Computed values

Within SevenNet-0 (machine-learned potential), Pr₂Ag₂O₅ (C2/m) is found to have a ΔEf of -1.87 eV atom⁻¹.
Within rev-vdW-DF2, Pt₃Sn₂SeS₉ (Cm) is found to have a ΔEf of -0.49 eV atom⁻¹.
Within r²SCAN, LaPt₄ (I4/mmm) is found to have a ΔEf of -0.57 eV atom⁻¹.
Within r2SCAN+D3(BJ), In₂Ga₄Te₅Se (Cm) is found to have a ΔEf of -0.45 eV atom⁻¹.
Sc₃Rh₂Al (P4/mmm) was studied in PET-OMAD-S (machine-learned potential), where its ΔEf equals -0.82 eV atom⁻¹.
Within r²SCAN, K₇RbPd₄S₄Se₄ (P1) is found to have a ΔEf of -1.07 eV atom⁻¹.
TaMoO₄ (I4₁md) was studied in mBEEF (remark: doubtful: it includes the strain energy of another functional's geometry), where its ΔEf equals -2.42 eV atom⁻¹.
Within r²SCAN, ZnHg2Se2Te (P1) is found to have a ΔEf of -0.38 eV atom⁻¹.
Within BEEF-vdW, SiBiTe3 (P-31m) is found to have a ΔEf of -0.19 eV atom⁻¹.
Within GGA-PBEsol, Ba₃ScAlO₆ (Cmcm) is found to have a ΔEf of -3.01 eV atom⁻¹.
Al₈C₂S₃O₅ (P1) was studied in HSE, where its ΔEf equals -1.76 eV atom⁻¹.
Hf₅ZrCO₂ (Cm) was studied in r²SCAN, where its ΔEf equals -1.48 eV atom⁻¹.
Within MACE-MPA-0 (machine-learned potential), Ag₂CuSbSe₄ (I-42m) is found to have a ΔEf of -0.14 eV atom⁻¹.
Pb₅Sn₂S₇ (P-1) was studied in GGA-PBEsol, where its ΔEf equals -0.53 eV atom⁻¹.
Zn₃P₂O₈ (P-1) was studied in r²SCAN, where its ΔEf equals -2.16 eV atom⁻¹. In the lab, Zn3P2O8 (phase not stated) shows a formation enthalpy of -2892 kJ/mol, or -2.306 eV/atom (298 K).
Ag₄Cu (C2/m) was studied in BEEF-vdW (remark: doubtful: it includes the strain energy of another functional's geometry), where its ΔEf equals 0.06 eV atom⁻¹.
Within HSE, La2SbSe (R-3m) (remark: doubtful: it includes the strain energy of another functional's geometry) is found to have a ΔEf of -1.87 eV atom⁻¹.
Within LAK, Sr3In2As4 (C2/m) (remark: doubtful: it includes the strain energy of another functional's geometry) is found to have a ΔEf of -0.95 eV atom⁻¹.
Mg₄IrPdGe₂ (P-6m2) was studied in SevenNet-l3i5 (machine-learned potential), where its ΔEf equals -0.44 eV atom⁻¹.
Within r²SCAN, Zn₄Cd₃InGa₄ (I4mm) is found to have a ΔEf of 0.08 eV atom⁻¹.
Within rev-vdW-DF2, TiAg4 (I4/m) (remark: doubtful: it includes the strain energy of another functional's geometry) is found to have a ΔEf of 0.02 eV atom⁻¹.
Within HSE, InGa₃Al₄Sb₄As₄ (P1) is found to have a ΔEf of -0.36 eV atom⁻¹.
Within WC, AgInSeTe (Cc) (remark: doubtful: it includes the strain energy of another functional's geometry) is found to have a ΔEf of -0.25 eV atom⁻¹.
Within PET-OMat-S (machine-learned potential), Ru₂Ni₆Si₃Ge (Pm) is found to have a ΔEf of -0.46 eV atom⁻¹.
Mg2Sc2Pd5Pt7 (I-42m) was studied in GGA-PBEsol, where its ΔEf equals -0.76 eV atom⁻¹.
Within TM, TaNb₁₂Sb₃ (Pmmm) (remark: doubtful: it includes the strain energy of another functional's geometry) is found to have a ΔEf of -0.33 eV atom⁻¹.
Within r2SCAN+rVV10, Zr5TiZn4 (P4/mmm) is found to have a ΔEf of -0.24 eV atom⁻¹.
Within GGA-PBEsol, Hf₄Mn₃Ir (Pmmm) is found to have a ΔEf of -0.38 eV atom⁻¹.
Within GGA-PBEsol, Nb2V2CN3 (P3m1) is found to have a ΔEf of -1.04 eV atom⁻¹.
Within BEEF-vdW, TaNbNi₂Al₄ (Cm) (remark: doubtful: it includes the strain energy of another functional's geometry) is found to have a ΔEf of -0.25 eV atom⁻¹.
Within GGA-PBEsol, Ti4C3Bi (P63/mmc) is found to have a ΔEf of -0.77 eV atom⁻¹.
Within r²SCAN, Ba₃CaMg₂ (P4/mmm) is found to have a ΔEf of -0.03 eV atom⁻¹.